First-principles data

In3Bi3Se8 [R-3m], Pb substituting for Bi, 1 in 6 / PBEsol / density of states N(E) averaged over approximately E_F ± 0.4 eV: 0.202 states/eV per atom